Calculated properties

| crystal | case | theory | remark | thermodynamic threshold energy at 0 K [eV] |
|---|---|---|---|---|
| gas-phase dissociative electron attachment e⁻ + C7F8 → C7F7⁻ (SMILES F[C](F)c1c(F)c(F)c(F)c(F)c1F) + F | parent molecule: octafluorotoluene | ωB97M-V//ωB97X-D3(BJ) | not checked against measurements | 3.39 |
| gas-phase DEA reaction PH2(OH) + e⁻ → PH(OH)⁻ + H | - | r2SCAN-D4//ωB97X-D3(BJ) | not checked against measurements | 2.51 |
| gas-phase dissociative electron attachment e⁻ + Ir(acac)(C4H6) → Ir(acac)⁻ + 1,3-C4H6 | acac: acetylacetonato, ligand: butadiene | B2GP-PLYP-D3(BJ)//ωB97X-D3(BJ) | not checked against measurements; a ground state's spin is unsure | 3.78 |
| the gas-phase dissociative ionization e⁻ + GeH2(OMe) → GeH(OMe) + H⁺ + 2 e⁻ | - | ωB97M-V//ωB97X-D3(BJ) | not checked against measurements | 15.14 |
| the gas-phase dissociative electron attachment e⁻ + Li(MeCp) → Li + MeCp⁻ | - | CCSD(T)//ωB97X-D3(BJ) | not checked against measurements | 1.90 |
| the gas-phase dissociative ionization e⁻ + TiHCl2 → TiHCl + Cl⁺ + 2 e⁻ | - | r2SCAN-D4//ωB97X-D3(BJ) | not checked against measurements | 17.83 |
| the gas-phase ion-pair formation e⁻ + GeH2(NMe3) → GeH(NMe3)⁺ + H⁻ + e⁻ | - | PBE0-D3(BJ)//ωB97X-D3(BJ) | not checked against measurements | 8.33 |
| the gas-phase dissociative electron attachment e⁻ + SiMeI2 → SiI2 + CH3⁻ | - | CCSD(T)//ωB97X-D3(BJ) | not checked against measurements | 2.03 |
| the gas-phase dissociative ionization e⁻ + MoO(OMe)2 → MoO(OMe) + OCH3⁺ (rearranged) + 2 e⁻ | - | r2SCAN-D4//ωB97X-D3(BJ) | not checked against measurements; a ground state's spin is unsure | 11.05 |
| the gas-phase dissociative electron attachment e⁻ + ZnEt(OEt) → Zn(OEt)⁻ + C2H5 | - | B2GP-PLYP-D3(BJ)//ωB97X-D3(BJ) | not checked against measurements | 1.25 |
| gas-phase dissociative ionization e⁻ + GaMe2(OMe) → GaMe2⁺ + OCH3 + 2 e⁻ | - | CCSD(T)//ωB97X-D3(BJ) | not checked against measurements | 10.17 |
| electron-impact cracking of SnF2I gas to SnF2⁺ + I + 2e⁻ | - | r2SCAN-D4//ωB97X-D3(BJ) | not checked against measurements | 11.63 |
| the gas-phase dissociative electron attachment e⁻ + CoF2(NH2) → CoF2⁻ + NH2 | - | r2SCAN-D4//ωB97X-D3(BJ) | not checked against measurements | 0.05 |
| gas-phase ion-pair formation e⁻ + RuCp(CO) → Ru(CO)⁺ + Cp⁻ + e⁻ | - | CCSD(T)//ωB97X-D3(BJ) | not checked against measurements; some of this molecule's thresholds have a large triples correction | 9.55 |
| gas-phase dissociative ionization e⁻ + SiMe3Et → SiMe3 + C2H5⁺ + 2 e⁻ | - | B2GP-PLYP-D3(BJ)//ωB97X-D3(BJ) | not checked against measurements | 11.77 |
| gas-phase dissociative ionization e⁻ + CdMe → Cd⁺ + CH3 + 2 e⁻ | - | ωB97M-V//ωB97X-D3(BJ) | not checked against measurements | 9.26 |